Simulation summary

## LuPt₃ (Pm3̄m), same cell size and shape as ScPt₃
LDA results
density of states within about 0.2 eV of the Fermi level: 0.613 states/eV per atom
mean Fermi velocity: 4.292 10⁵ m/s